Computed values

formula & symmetry & functional & result \\
\hline
palladium selenide Pd$_{4}$Se & Fdd2 & DFT-r2SCAN & real dielectric function ε$_{1}$(633 nm) -5.3; absorptive part ε$_{2}$ of the complex permittivity for 633 nm light 20 \\
C4H3CuI2N2 & P212121 & DFT-HSE06 & calculated minimum direct energy gap 2.41 eV; calculated SOC-corrected band gap 1.96 eV; calculated minimum direct band gap with spin-orbit coupling 2.35 eV \\